Simulation summary

Hf segregated to the Σ3(110) twist grain boundary of bcc Mo, most stable site, one solute atom per 0.84 nm²; r2SCAN; shortest Hf-Mo distance from the solute: 2.79 Å; Bader charge of the Hf solute: 1.19 e; Voronoi volume of the Hf solute: 16.9 Å³